r2SCAN gives PbSiO<sub>3</sub> (Pm-3m, no. 221) ((001) in-plane biaxial strain of -4.5%) a lowest optical phonon frequency at Γ (imaginary shown as negative) of -349.5 cm^-1, a relative permittivity ε<sub>r</sub> (electronic contribution, averaged over directions) of 5.516 and a n<sub>∞</sub> (orientational average) of 2.349. Experimentally, unstrained PbSiO3 (monoclinic) has a refractive index of 1.961 (at 589 nm, single value).

MACE-MPA-0 (machine-learned potential) predicts that TiCd<sub>2</sub> (P6/mmm, no. 191) has a volume per atom of 20 Å³ per atom.

PBEsol predicts that LaSn<sub>2</sub>Ge<sub>2</sub> (P-3m1, no. 164) (in the LaGa<sub>2</sub>Ge<sub>2</sub> lattice) has a ρ<sub>0λ</sub> along c of 11.42 10⁻¹⁶ Ω m².

AM05 gives InPb (Fddd, no. 70) a volume per atom of 29 Å³ per atom.